Simulation summary

crystal  system  method  remark  result
a free-standing (-101) film of 8 cation layers cut from monoclinic (P21/c) HfO2  in-plane lattice relaxed, with areas as cut, bare  r²SCAN+rVV10  not checked against measurements  spacing between cation layers 1 and 2 (counted from the surface, mean of both faces) 1.786 Å; spacing between cation layers 2 and 3 (counted from the surface, mean of both faces) 1.960 Å; spacing between cation layers 3 and 4 (counted from the surface, mean of both faces) 1.988 Å; spacing between cation layers 4 and 5 (counted from the surface, mean of both faces) 1.946 Å
unsupported (100) nanosheet comprising 5 cationic layers of t-Hf0.5Zr0.5O2 (P42/nmc)  indexed on a 3.6 × 3.6 × 5.2 Å cell, Hf and Zr in alternate planes, bare  r²SCAN+rVV10  not checked against measurements  spacing between cation layers 1 and 2 (counted from the surface, mean of both faces) 1.349 Å; spacing between cation layers 2 and 3 (counted from the surface, mean of both faces) 2.003 Å